First-principles data

Sr$_2$UN$_3$Br in P$\bar{6}$m2, No. 187, temperature: 300 by Boltzmann equation in r2SCAN -> mean lattice thermal conductivity at 300 K by the Boltzmann equation in r2SCAN 5.26 W/(m K), lattice thermal conductivity in r2SCAN at 300 K in the worst direction 2.08 W/(m K), ratio of the lattice thermal conductivity in r2SCAN at 300 K in the best direction to that in the worst 3.3, mean width of the phonons, as a share of their frequency, in r2SCAN at 300 K 1.6 %, share of the lattice thermal conductivity that is tunnelling between modes at 300 K by the Boltzmann equation in r2SCAN 2 %
RbPtTl in P4/nmm, No. 129 by anisotropic Eliashberg theory in r2SCAN -> superconducting temperature by anisotropic Eliashberg theory in r2SCAN 0.0 K
NaNiAl2 in Cmcm, no spin by DFT (r2SCAN) -> energy of formation -0.18 eV/atom
Zr$_6$N in R$\bar{3}$, No. 148 by DFT (r2SCAN) -> density 6.46 g/cm³, energy above competing phases 4 meV/atom, cohesive energy 6.15 eV/atom, states at Fermi level 0.74 per eV per atom